Relaxed structures from a DFT study of the Ga vacancy at the P core of the 30° Shockley partial in GaP (F-43m)

They can include metastable forms and reference structures, such as a clean host or a free molecule. Learned potentials proposed many of the starting structures, and made any amorphous part.

The defect in the dipole's cell (Ga287P288, net moment 1 μB), relaxed in r2SCAN:
575
Lattice="20.6184 -18.908 0.9328 19.5518 18.908 -0.8187 0 0 15.4207" pbc="T T T"
P 12.019 9.046 -0.362
Ga 27.606 9.8 -0.262
P 16.504 5.875 -0.196
Ga 18.743 6.658 -0.156
Ga 25.428 6.656 -0.195
P 18.733 9.023 -0.163
P 25.397 9.011 -0.193
Ga 14.263 9.825 -0.236
Ga 20.963 9.808 -0.151
P 14.292 12.192 -0.205
P 23.209 5.877 -0.148
P 20.977 12.172 -0.112
Ga 16.535 12.972 -0.128
Ga 23.2 12.959 -0.132
P 23.239 15.322 -0.055
P 16.605 15.333 -0.042
Ga 18.849 16.134 -0.013
P 11.976 -0.551 0.128
Ga 25.82 -2.749 0.22
Ga 12.407 -2.876 0.346
P 30.428 -3.446 0.382
Ga 10.296 -6.138 0.49
Ga 30.41 -5.832 0.471
P 10.303 -3.844 0.545
P 8.048 -6.773 0.598
Ga 5.899 -2.793 0.722
Ga 32.7 -2.701 0.823
P 6.04 -0.414 0.809
Ga 3.848 0.422 0.904
P 39.666 -0.405 1.06
Ga 37.456 0.398 1.12
P 4.094 2.771 1.147
P 32.877 -0.356 1.229
Ga 6.364 3.536 1.215
P 6.402 5.899 1.303
Ga 33.167 3.599 1.444
P 33.201 5.948 1.484
Ga 8.663 6.638 1.46
Ga 10.898 9.861 1.541
P 10.969 2.658 1.613
P 30.954 2.881 1.61
P 13.15 5.885 1.635
Ga 28.753 6.713 1.617
P 28.736 9.057 1.645
Ga 13.181 3.519 1.71
P 26.551 5.891 1.725
Ga 15.388 6.67 1.721
P 15.384 9.035 1.705
Ga 24.29 9.793 1.745
P 17.674 2.736 1.807
P 24.393 2.74 1.83
Ga 19.912 3.513 1.829
Ga 26.605 3.53 1.774
P 19.863 5.873 1.78
Ga 22.091 6.655 1.778
P 22.068 9.015 1.774
Ga 17.62 9.817 1.762
P 17.643 12.181 1.801
P 24.284 12.15 1.782
Ga 19.875 12.969 1.825
P 9.209 -0.682 1.892
P 15.454 -0.41 1.914
P 28.885 -0.391 1.877
Ga 17.733 0.379 1.915
Ga 24.515 0.382 1.925
P 19.934 15.332 1.908
Ga 22.164 16.131 1.896
P 22.297 -0.408 1.953
P 18.022 -16.14 2.123
Ga 20.247 -15.344 2.088
P 20.216 -3.544 2.096
Ga 15.73 -2.76 2.117
Ga 22.442 -2.763 2.097
P 20.302 -12.982 2.165
Ga 15.863 -12.182 2.227
Ga 22.534 -12.198 2.17
P 22.551 -9.835 2.198
Ga 24.787 -9.053 2.235
Ga 18.083 -9.044 2.205
P 18.057 -6.685 2.188
P 24.776 -6.69 2.21
Ga 20.281 -5.902 2.166
P 26.97 -3.536 2.188
Ga 29.204 -2.709 2.232
Ga 11.272 0.359 2.169
Ga 30.943 0.622 2.239
P 15.863 -9.825 2.254
Ga 13.596 -5.943 2.286
Ga 27.014 -5.897 2.277
P 13.543 -3.584 2.264
P 29.289 -9.879 2.367
Ga 11.417 -9.107 2.394
P 11.399 -6.766 2.437
P 31.537 -6.665 2.431
Ga 9.19 -2.983 2.421
Ga 6.946 -5.991 2.542
Ga 33.791 -5.91 2.645
P 6.961 -3.643 2.61
P 33.847 -3.547 2.731
Ga 7.209 0.375 2.715
Ga 36.114 -2.776 2.826
P 2.792 -0.406 2.844
Ga 0.578 0.402 2.906
P 36.351 -0.417 3.029
Ga 34.155 0.362 3.127
P 7.501 2.705 3.141
P 34.255 2.753 3.329
P 9.775 5.836 3.437
Ga 32.097 6.707 3.437
Ga 9.777 3.449 3.457
Ga 29.884 3.687 3.55
P 29.856 6.009 3.546
Ga 12.012 6.667 3.539
P 12.016 9.047 3.496
Ga 14.259 9.829 3.621
Ga 27.627 9.815 3.592
P 14.335 2.74 3.675
P 27.721 2.752 3.694
Ga 16.569 3.529 3.729
Ga 23.271 3.52 3.75
P 16.519 5.888 3.665
P 23.217 5.88 3.703
Ga 18.752 6.667 3.703
Ga 25.437 6.669 3.658
P 18.737 9.029 3.693
P 25.41 9.026 3.661
Ga 20.965 9.812 3.706
P 14.284 12.197 3.653
P 20.979 12.175 3.743
Ga 16.528 12.972 3.731
Ga 23.202 12.961 3.725
P 18.927 -0.402 3.849
Ga 27.793 0.37 3.819
P 21.05 2.738 3.765
P 16.588 15.334 3.823
P 23.255 15.327 3.801
Ga 18.828 16.133 3.847
P 25.593 -0.408 3.89
Ga 14.468 0.391 3.918
Ga 21.155 0.381 3.853
P 21.352 -16.138 4.007
Ga 23.591 -15.343 4.016
P 16.873 -3.542 4.042
P 23.576 -3.549 4.048
Ga 19.087 -2.756 4.009
Ga 16.91 -15.347 4.068
P 16.963 -12.981 4.139
P 23.652 -12.982 4.097
Ga 19.185 -12.194 4.101
P 19.196 -9.831 4.13
Ga 21.425 -9.048 4.121
P 21.404 -6.687 4.102
Ga 16.939 -5.903 4.115
Ga 23.637 -5.908 4.122
Ga 25.808 -2.757 4.081
P 12.261 -0.436 4.13
Ga 25.895 -12.201 4.155
P 25.92 -9.833 4.174
Ga 14.755 -9.058 4.199
P 14.73 -6.704 4.197
P 28.174 -6.669 4.227
P 30.443 -3.442 4.231
Ga 12.437 -2.792 4.191
P 12.546 -9.862 4.29
Ga 28.166 -9.051 4.27
Ga 30.415 -5.83 4.321
Ga 10.267 -5.947 4.361
P 10.238 -3.568 4.412
P 8.059 -6.74 4.453
Ga 5.931 -2.804 4.576
Ga 32.737 -2.731 4.665
P 6.169 -0.434 4.684
Ga 31.009 0.619 4.725
Ga 3.94 0.398 4.771
P 39.611 -0.405 4.926
Ga 37.403 0.399 4.998
P 4.095 2.762 5.002
P 33.066 -0.411 5.074
Ga 6.35 3.536 5.06
P 6.397 5.903 5.153
Ga 33.189 3.603 5.282
P 33.21 5.95 5.346
Ga 8.645 6.671 5.325
P 30.989 2.865 5.428
Ga 10.896 9.87 5.396
P 10.938 2.676 5.482
P 13.147 5.881 5.495
Ga 28.75 6.726 5.498
P 28.74 9.069 5.51
Ga 13.186 3.511 5.572
Ga 26.597 3.536 5.609
P 19.881 5.888 5.635
P 26.549 5.898 5.58
Ga 15.389 6.671 5.578
Ga 22.105 6.666 5.632
P 15.383 9.036 5.559
P 22.077 9.024 5.629
Ga 17.621 9.817 5.618
Ga 24.298 9.801 5.6
P 24.291 12.157 5.64
P 29.056 -0.342 5.722
P 17.721 2.748 5.669
P 24.386 2.742 5.684
Ga 19.942 3.53 5.688
P 17.643 12.179 5.654
Ga 19.874 12.968 5.678
Ga 22.156 16.135 5.743
P 15.675 -0.406 5.803
P 22.268 -0.406 5.812
Ga 17.87 0.393 5.79
Ga 24.479 0.383 5.798
P 19.931 15.331 5.756
Ga 20.235 -15.342 5.945
P 18.009 -16.14 5.98
P 20.297 -12.98 6.019
Ga 22.529 -12.189 6.024
P 18.054 -6.68 6.048
Ga 20.279 -5.9 6.024
P 20.21 -3.541 5.954
P 26.99 -3.517 6.038
Ga 15.775 -2.763 5.975
Ga 22.436 -2.761 5.954
Ga 15.869 -12.178 6.086
P 15.865 -9.82 6.122
P 22.551 -9.827 6.051
Ga 18.085 -9.04 6.064
Ga 24.789 -9.044 6.09
P 24.782 -6.679 6.064
Ga 13.617 -5.931 6.132
Ga 27.022 -5.884 6.127
P 13.578 -3.575 6.088
Ga 29.231 -2.677 6.079
Ga 11.167 0.379 6.082
P 29.283 -9.857 6.226
Ga 11.42 -9.096 6.219
P 11.414 -6.752 6.234
P 31.534 -6.658 6.288
Ga 6.953 -5.98 6.403
Ga 9.162 -2.898 6.431
Ga 33.787 -5.904 6.51
P 6.954 -3.633 6.491
P 33.836 -3.541 6.61
Ga 36.101 -2.763 6.695
P 2.773 -0.401 6.67
Ga 0.572 0.405 6.734
Ga 7.092 0.412 6.715
P 36.292 -0.4 6.926
Ga 34.074 0.418 7.048
P 7.466 2.745 7.005
P 9.162 -0.598 7.084
P 34.245 2.783 7.196
Ga 9.761 3.481 7.324
P 9.765 5.864 7.289
Ga 32.089 6.721 7.292
P 12.017 9.058 7.348
Ga 29.89 3.586 7.385
P 29.872 5.946 7.394
Ga 12.009 6.681 7.393
Ga 27.622 9.825 7.449
P 14.373 2.752 7.521
P 27.703 2.771 7.54
P 16.534 5.903 7.518
Ga 25.438 6.669 7.516
P 18.743 9.037 7.549
P 25.412 9.027 7.517
Ga 14.263 9.832 7.475
P 14.292 12.197 7.506
Ga 27.865 0.417 7.613
P 21.065 2.743 7.628
Ga 16.595 3.546 7.576
Ga 23.281 3.528 7.61
P 23.22 5.887 7.562
Ga 18.765 6.678 7.557
Ga 20.97 9.816 7.561
P 20.976 12.177 7.599
Ga 16.536 12.975 7.585
Ga 23.197 12.96 7.58
P 25.645 -0.394 7.717
Ga 14.624 0.407 7.729
Ga 21.173 0.385 7.738
P 16.605 15.336 7.672
P 23.224 15.32 7.656
Ga 18.849 16.136 7.705
P 18.963 -0.396 7.752
P 21.347 -16.136 7.857
Ga 16.912 -15.345 7.931
Ga 23.584 -15.338 7.865
P 23.647 -12.978 7.947
P 16.877 -3.539 7.918
P 23.583 -3.54 7.9
Ga 19.093 -2.753 7.876
Ga 25.817 -2.747 7.928
P 12.475 -0.427 7.862
P 16.966 -12.98 7.998
Ga 19.189 -12.193 7.959
Ga 25.89 -12.201 8.007
P 19.201 -9.829 7.986
P 25.917 -9.832 8.028
Ga 21.429 -9.045 7.979
P 21.409 -6.683 7.957
Ga 16.937 -5.898 7.981
Ga 23.642 -5.901 7.976
Ga 12.495 -2.79 8.026
P 12.527 -9.83 8.148
Ga 14.744 -9.04 8.062
Ga 28.158 -9.037 8.126
P 14.716 -6.676 8.069
P 28.168 -6.66 8.084
P 30.428 -3.442 8.091
Ga 10.318 -6.056 8.195
Ga 30.41 -5.827 8.178
P 10.354 -3.74 8.222
P 8.074 -6.741 8.304
Ga 5.874 -2.785 8.429
Ga 32.701 -2.699 8.532
P 5.928 -0.408 8.569
Ga 3.781 0.429 8.652
P 39.668 -0.404 8.787
Ga 37.459 0.396 8.837
P 32.879 -0.354 8.939
P 4.068 2.779 8.861
Ga 6.336 3.552 8.923
P 6.388 5.916 9.014
Ga 33.169 3.598 9.155
P 33.204 5.947 9.197
Ga 8.638 6.687 9.178
Ga 10.896 9.875 9.25
P 9.25 -0.584 9.343
P 10.983 2.72 9.287
P 30.955 2.883 9.321
P 13.164 5.911 9.339
Ga 28.758 6.729 9.329
Ga 13.21 3.548 9.405
P 26.557 5.901 9.437
Ga 15.402 6.689 9.429
P 15.391 9.051 9.415
P 28.745 9.077 9.357
P 24.397 2.746 9.544
P 17.725 2.757 9.526
Ga 19.946 3.536 9.543
Ga 26.609 3.538 9.486
P 19.886 5.894 9.492
Ga 22.109 6.673 9.489
P 22.084 9.033 9.484
Ga 17.628 9.828 9.474
Ga 24.305 9.813 9.454
P 17.648 12.19 9.514
P 24.305 12.172 9.488
Ga 19.881 12.975 9.539
P 28.882 -0.389 9.587
Ga 24.52 0.386 9.64
P 19.942 15.337 9.625
Ga 22.173 16.136 9.615
P 15.656 -0.385 9.702
P 22.304 -0.402 9.676
Ga 11.345 0.405 9.733
Ga 17.857 0.403 9.676
P 18.021 -16.141 9.835
Ga 20.243 -15.343 9.802
P 20.221 -3.54 9.814
Ga 22.446 -2.759 9.812
Ga 15.765 -2.74 9.844
P 20.301 -12.981 9.877
Ga 15.865 -12.181 9.94
Ga 22.533 -12.195 9.884
P 22.551 -9.832 9.909
Ga 18.087 -9.041 9.918
Ga 24.787 -9.049 9.948
P 18.061 -6.682 9.904
P 24.775 -6.686 9.921
Ga 20.284 -5.899 9.88
P 26.968 -3.533 9.898
Ga 29.202 -2.707 9.941
Ga 30.941 0.623 9.946
P 15.867 -9.823 9.971
Ga 13.601 -5.88 10.01
Ga 27.012 -5.894 9.988
P 13.553 -3.506 9.992
P 29.279 -9.844 10.08
Ga 11.419 -9.067 10.103
P 11.404 -6.712 10.145
P 31.536 -6.655 10.141
Ga 9.203 -2.861 10.068
Ga 6.967 -5.956 10.243
P 6.993 -3.604 10.299
Ga 33.791 -5.905 10.356
P 33.847 -3.543 10.443
Ga 7.266 0.408 10.354
Ga 36.115 -2.775 10.54
P 2.786 -0.404 10.602
Ga 0.574 0.404 10.646
P 36.351 -0.416 10.744
Ga 34.155 0.362 10.839
P 7.524 2.734 10.82
P 34.256 2.752 11.041
P 9.775 5.875 11.124
Ga 32.097 6.717 11.143
Ga 9.812 3.489 11.157
Ga 12.012 6.688 11.239
P 12.019 9.064 11.202
Ga 29.885 3.691 11.259
P 29.858 6.014 11.255
Ga 14.263 9.838 11.331
Ga 27.637 9.843 11.303
P 14.363 2.772 11.361
P 27.723 2.755 11.406
Ga 16.584 3.548 11.425
P 16.533 5.905 11.371
P 23.225 5.891 11.416
Ga 18.764 6.682 11.411
Ga 25.444 6.683 11.37
P 18.748 9.042 11.403
P 25.421 9.044 11.372
Ga 20.977 9.825 11.416
P 14.287 12.204 11.364
Ga 16.531 12.976 11.443
Ga 23.224 12.978 11.434
Ga 27.794 0.372 11.532
P 21.061 2.745 11.485
Ga 23.279 3.529 11.466
P 20.997 12.189 11.454
P 16.591 15.337 11.536
P 23.299 15.345 11.511
P 18.964 -0.398 11.615
P 25.595 -0.406 11.606
Ga 14.423 0.412 11.558
Ga 21.18 0.387 11.595
Ga 18.832 16.133 11.562
P 21.349 -16.135 11.724
Ga 23.587 -15.34 11.732
Ga 19.093 -2.755 11.732
Ga 16.911 -15.348 11.78
P 23.65 -12.979 11.814
Ga 19.187 -12.194 11.813
P 19.199 -9.831 11.842
Ga 21.427 -9.047 11.834
P 21.406 -6.687 11.816
Ga 16.943 -5.898 11.833
Ga 23.639 -5.907 11.836
P 16.878 -3.54 11.773
P 23.579 -3.548 11.762
Ga 25.81 -2.756 11.794
P 12.193 -0.224 11.818
P 16.965 -12.983 11.85
Ga 25.893 -12.197 11.871
P 25.919 -9.829 11.889
Ga 14.754 -9.042 11.909
P 14.727 -6.683 11.909
P 28.172 -6.663 11.942
P 30.442 -3.44 11.942
Ga 12.418 -2.606 11.903
P 12.546 -9.848 11.992
Ga 28.164 -9.042 11.99
Ga 30.415 -5.828 12.033
Ga 10.269 -5.866 12.061
P 10.238 -3.46 12.095
P 8.075 -6.705 12.159
Ga 5.987 -2.777 12.28
Ga 32.736 -2.731 12.376
P 6.32 -0.416 12.394
Ga 31.008 0.619 12.433
Ga 4.025 0.397 12.494
P 39.605 -0.405 12.652
Ga 37.399 0.4 12.717
P 4.119 2.763 12.707
Ga 6.375 3.533 12.746
P 33.064 -0.411 12.784
P 6.41 5.9 12.863
P 10.949 2.582 13.049
Ga 33.188 3.604 12.99
Ga 8.664 6.658 13.037
P 30.99 2.865 13.136
P 33.209 5.952 13.05
Ga 10.898 9.868 13.108
Ga 13.119 3.507 13.213
P 13.141 5.885 13.186
Ga 28.751 6.728 13.206
P 28.738 9.072 13.217
Ga 26.598 3.538 13.321
P 19.877 5.886 13.346
P 26.55 5.899 13.291
Ga 15.383 6.668 13.278
Ga 22.103 6.669 13.343
P 15.384 9.035 13.267
P 22.083 9.031 13.339
Ga 17.622 9.817 13.327
Ga 24.306 9.816 13.31
P 29.059 -0.342 13.433
P 17.7 2.747 13.378
P 24.388 2.743 13.4
Ga 19.929 3.526 13.4
P 17.648 12.18 13.364
P 24.313 12.18 13.35
Ga 19.881 12.97 13.387
Ga 22.179 16.134 13.448
P 15.576 -0.406 13.493
P 22.279 -0.408 13.544
Ga 17.804 0.392 13.512
Ga 24.487 0.383 13.519
P 19.947 15.333 13.465
P 18.009 -16.139 13.694
Ga 20.237 -15.341 13.66
P 20.298 -12.98 13.733
Ga 22.53 -12.19 13.739
Ga 20.281 -5.903 13.738
P 20.215 -3.545 13.672
Ga 15.737 -2.76 13.687
Ga 22.439 -2.763 13.67
Ga 15.869 -12.178 13.792
P 15.866 -9.821 13.825
P 22.552 -9.828 13.765
Ga 18.086 -9.041 13.775
Ga 24.79 -9.045 13.806
P 18.057 -6.682 13.762
P 24.784 -6.681 13.777
Ga 13.597 -5.9 13.832
Ga 27.024 -5.884 13.843
P 13.526 -3.534 13.791
P 26.991 -3.518 13.752
Ga 29.232 -2.678 13.791
P 29.287 -9.864 13.941
Ga 11.416 -9.086 13.918
P 11.4 -6.738 13.927
P 31.534 -6.659 14
Ga 6.981 -5.944 14.115
Ga 33.787 -5.904 14.221
P 7.015 -3.578 14.21
Ga 9.243 -2.835 14.181
P 33.834 -3.541 14.321
Ga 36.098 -2.764 14.405
P 2.809 -0.402 14.367
Ga 0.595 0.406 14.441
Ga 7.305 0.443 14.423
P 36.282 -0.4 14.638
P 7.516 2.762 14.701
Ga 34.067 0.42 14.759
P 34.243 2.784 14.906
Ga 9.837 3.375 14.952
P 9.796 5.799 14.984
Ga 32.088 6.718 14.996
P 9.585 -0.579 15.092
Ga 29.891 3.584 15.094
P 29.871 5.942 15.101
Ga 12.012 6.665 15.094
P 14.274 2.745 15.197
Ga 14.336 0.399 15.309
Ga 27.871 0.416 15.326
P 21.048 2.735 15.339
P 27.704 2.769 15.25
Ga 16.537 3.509 15.275
Ga 23.269 3.519 15.321
P 25.653 -0.396 15.431
Ga 21.143 0.379 15.45
P 18.917 -0.405 15.457
P 21.362 -16.136 15.567
Ga 16.91 -15.344 15.641
Ga 23.603 -15.344 15.572
P 16.859 -3.542 15.62
P 23.587 -3.544 15.613
Ga 19.077 -2.761 15.582
P 16.964 -12.98 15.706
P 23.655 -12.983 15.658
Ga 19.187 -12.193 15.669
Ga 25.901 -12.211 15.716
P 19.2 -9.831 15.696
P 25.922 -9.84 15.741
Ga 21.428 -9.047 15.69
P 21.411 -6.686 15.669
Ga 16.928 -5.902 15.687
Ga 23.643 -5.904 15.688
P 12.523 -9.834 15.846
Ga 28.165 -9.05 15.842
Ga 14.741 -9.046 15.76
P 14.708 -6.685 15.756
P 28.17 -6.67 15.798
